{"formula": "monoclinic ZrO2", "case": "Ge-for-Zr substitution next to a Nb-for-Zr substitution, charge 0, spin 1/2, about C1 symmetry, nucleus: Nb with 7 O at 1.94 to 2.30 Å, part of the defect, 3.88 Å from the atom with the most spin", "xc": "HSE06", "remark": "not checked against measurements; this charge is never the stable one", "quadrupole coupling eQVzz/h of ⁹³Nb [MHz]": -75.5, "field-gradient asymmetry η": 0.22}
{"formula": "4H-SiC", "sg": "P6_3mc", "case": "Nb-for-Si substitution, 4H polytype, charge -1, spin 1, on the quasi-cubic site of Si, about C3v symmetry, nucleus: Nb with 5 C at 2.08 to 2.78 Å, part of the defect and with the most spin", "xc": "PBEsol on HSE06 geometries", "remark": "not checked against measurements", "quadrupole coupling eQVzz/h of ⁹³Nb [MHz]": -29.9}
{"formula": "baddeleyite-type HfO2", "case": "Nb-for-Hf substitution next to interstitial O, charge 0, spin 1/2, about C1 symmetry, nucleus: Nb with 7 O at 1.93 to 2.33 Å, part of the defect, 3.66 Å from the atom with the most spin", "xc": "r²SCAN on HSE06 geometries", "remark": "not checked against measurements; this charge is never the stable one", "quadrupole coupling eQVzz/h of ⁹³Nb [MHz]": -74.2}